Computed values

- CaMg (Pm-3m): r2SCAN absorptive part of the interband relative permittivity at 0.5 eV 4.2, absorptive part of the interband relative permittivity at 0.75 eV 2.1, absorptive part of the interband relative permittivity at 1 eV 9.1, absorptive part of the interband relative permittivity at 1.25 eV 11, absorptive part of the interband relative permittivity at 1.5 eV 8.1, absorptive part of the interband relative permittivity at 2 eV 8.6
- RhSnS3 (P2_1/m): r²SCAN+rVV10 Fermi-level DOS projected onto Rh 4d orbitals (per eV per Rh atom) 0.36, Fermi-level DOS projected onto Sn 5s orbitals (per eV per Sn atom) 0.31, Fermi-level DOS projected onto Sn 5p orbitals (per eV per Sn atom) 0.19, Fermi-level DOS projected onto S 3p orbitals (per eV per S atom) 0.28
- Sc3Hf3TiN8 (R-3m): r2SCAN mean net atomic charge of Sc from Bader analysis 1.86 e, mean net atomic charge of Hf from Bader analysis 2.30 e, mean net atomic charge of Ti from Bader analysis 2.04 e, mean net atomic charge of N from Bader analysis -1.82 e
- CmSbS (P4/nmm): r2SCAN enthalpy of formation -1.55 eV per atom
- C19H16O2 (P-1): r²SCAN+rVV10 effective mass of holes at 14° to the c-axis 3.6 m_0, hole eff. mass (16° from bc-plane normal) 9.9 m_0, effective hole mass 28° away from the [1−10] direction 48 m_0
- perovskite LiEuH3: r2SCAN mean net atomic charge of Li from Bader analysis 0.85 e, mean net atomic charge of Eu from Bader analysis 1.39 e, mean net atomic charge of H from Bader analysis -0.75 e
- Y2MgRh2 (C2/c): r2SCAN principal component of the electric field gradient at the rhodium site -12.6 ×10²¹ V/m², η of the EFG at Rh 0.26
- Li6CuB4O10 (P-1): r²SCAN+U principal component of the electric field gradient at the copper site -11.5 ×10²¹ V/m², η of the EFG at Cu 0.03, unsigned quadrupole coupling constant (QCC) of Cu 61.0 MHz, highest NQR transition frequency for Cu 30.5 MHz
- MgNb2O6 (Pbcn): r²SCAN shifted to the HSE06 gap direct absorption onset at α = 1 μm⁻¹ 5.28 eV, calculated absorption edge offset above Eg 0.08 eV, direct absorption onset at α = 10 μm⁻¹ 5.38 eV, direct absorption coefficient at 589 nm 0.00 per μm, maximum theoretical PV efficiency for a 0.5-micrometer-thick absorber (direct absorption only) 0.0 %
- AgMnSe2 (Pm): r2SCAN nearest-neighbour bond length d(Mn–Se) 2.48 Å, nearest-neighbour bond length d(Ag–Se) 2.63 Å
- SrSe2 (Pnma): HSE06 calculated min. direct gap 1.14 eV, calculated band gap including spin-orbit coupling 0.92 eV
- Sr3ScNb2O9 (P-3m1): r2SCAN absorptive part of the interband relative permittivity at 0.5 eV 0.50, absorptive part of the interband relative permittivity at 0.75 eV 0.12, absorptive part of the interband relative permittivity at 1 eV 0.05, absorptive part of the interband relative permittivity at 1.25 eV 0.22, absorptive part of the interband relative permittivity at 1.5 eV 0.74, absorptive part of the interband relative permittivity at 2 eV 0.28